Calculated properties

When CNH(a) → NH(a) + C(a) on the molybdenum (110) surface is calculated with harmonic transition-state theory on r²SCAN+rVV10//rev-vdW-DF2 (remark: the same calculation in rev-vdW-DF2 missed its lab check on barriers), the log10 of the forward rate constant in s⁻¹ (200 °C) is 2.9, the log10 of the forward rate constant in s⁻¹ (300 °C) is 4.7, the log10 of the forward rate constant in s⁻¹ (400 °C) is 6.0 and the log10 of the backward rate constant in s⁻¹ (300 °C, per site at unit coverages) is -5.7.
When RuOF4* → RuF4* + O* on Ru(0001) is calculated with harmonic transition-state theory on RPBE//rev-vdW-DF2 (remark: the saddle has no imaginary mode on a rigid slab), the log10 of the forward rate constant in s⁻¹ (200 °C) is 12.3, the log10 of the forward rate constant in s⁻¹ (300 °C) is 12.4, the log10 of the forward rate constant in s⁻¹ (400 °C) is 12.5, the log10 of the backward rate constant in s⁻¹ (300 °C, per site at unit coverages) is 6.5 and the log10 of the reaction probability per collision from the gas (300 °C) is 0.0.